[DFT-r2SCAN] Ca4IrAu (C2/c), 193Ir Mössbauer spectrum: iridium isomer shift referenced to metallic iridium = 1.76 mm/s